First-principles data

LAK gives Hf$_2$ZrC$_3$ (space group C2/m) (remark: doubtful: it includes the strain energy of another functional's geometry) an energy of formation of -1.04 eV per atom.
DFT-PBEsol predicts that FeCo$_2$Ni$_5$ (space group Pm) has an energy of formation of -0.02 eV per atom.
PET-OMat-S (machine-learned potential) gives Sn3PbSeS3 (space group P4/mmm) an energy of formation of -0.44 eV per atom.
PET-MAD-S 1.6 (machine-learned potential) predicts that Cs$_2$PbSnCl$_6$ (space group Fm$\bar{3}$m) has an energy of formation of -1.72 eV per atom.
DFT-PBE gives a sheet of NbMoS4 (space group Cm) (1 layer) (remark: doubtful: it includes the strain energy of another functional's geometry) an energy of formation of -0.95 eV per atom.
DFT-PBEsol gives Ge$_2$BiSbTe$_2$Se$_3$ (space group Cm) an energy of formation of -0.17 eV per atom.
PBE+D3(BJ) predicts that a sheet of MgCdCl4 (space group C2/m) (1 layer) has an energy of formation of -1.53 eV per atom.
rev-vdW-DF2 gives a nanosheet of Mo$_2$S$_3$Se (space group P2$_1$/m) (1 layer) an energy of formation of -0.88 eV per atom.
DFT-PBEsol predicts that ScIn$_2$Cu$_3$O$_6$ (space group C2/m) has an energy of formation of -1.58 eV per atom.
DFT-PBEsol gives Y3Ag2AuMg3 (space group Amm2) an energy of formation of -0.24 eV per atom.
PET-OMat-S (machine-learned potential) gives a nanosheet of Pt$_2$SSe$_3$ (space group P2/m) (1 layer) (remark: doubtful: it includes the strain energy of another functional's geometry) an energy of formation of -0.38 eV per atom.
rSCAN gives LiAgF$_2$ (space group Pmn2$_1$) (remark: doubtful: it includes the strain energy of another functional's geometry) an energy of formation of -2.09 eV per atom.